Calculations on the O_N substitution in the TiN(111)/amorphous HfO2/TiN(111) sandwich containing 5.2 extra O per nm² (electrode side of interface 1, 1.1 Å from the interface, 6 Ti neighbours, 8.6×10¹³ /cm²) with LAK (remark: one site in one model) yield a Bader charge of the O atom of -1.50 e.